rev-vdW-DF2 run on HfSnS4 (P-3m1) finished: C33 = 40.23 GPa, C44 = 11.29 GPa, VRH Poisson's ratio = 0.237
r²SCAN run on MgNaSb (P4/nmm), constrained to the NaMgBi lattice finished: C33 = 44.11 GPa, C44 = 13.06 GPa, VRH Poisson's ratio = 0.229, longitudinal wave speed cL in a polycrystal = 3.690 km s⁻¹, transverse acoustic velocity vT in polycrystalline form = 2.188 km s⁻¹, Debye temperature from elastic constants = 235.1 K
rev-vdW-DF2 run on YCaSbS (P4/mmm) finished: C33 = 136.1 GPa, C44 = 30.58 GPa
PBEsol run on B3AlP4 (P-4m2) finished: C33 = 288.2 GPa, C44 = 111.8 GPa, VRH Poisson's ratio = 0.200, hardness (Vickers, empirical estimate) = 15.85 GPa, longitudinal wave speed cL in a polycrystal = 9.967 km s⁻¹, transverse acoustic velocity vT in polycrystalline form = 6.102 km s⁻¹
r²SCAN run on defect chalcopyrite cadmium indium telluride finished: C33 = 38.25 GPa, C44 = 19.96 GPa, VRH Poisson's ratio = 0.266, longitudinal wave speed cL in a polycrystal = 2.816 km s⁻¹, transverse acoustic velocity vT in polycrystalline form = 1.589 km s⁻¹, Debye temperature from elastic constants = 158.9 K
PBE run on AlGaP2 (P-4m2) finished: C33 = 124.6 GPa, C44 = 62.21 GPa
PBE run on TaSr3LiO6 (R-3c) finished: C33 = 174.9 GPa, C44 = 41.81 GPa, VRH Poisson's ratio = 0.278, longitudinal wave speed cL in a polycrystal = 5.196 km s⁻¹, transverse acoustic velocity vT in polycrystalline form = 2.881 km s⁻¹, Debye temperature from elastic constants = 392.2 K
PBE run on SnMgLi2 (P4/mmm) finished: C33 = 36.92 GPa, C44 = 35.95 GPa, VRH Poisson's ratio = 0.241, longitudinal wave speed cL in a polycrystal = 4.208 km s⁻¹, transverse acoustic velocity vT in polycrystalline form = 2.457 km s⁻¹, Debye temperature from elastic constants = 301.9 K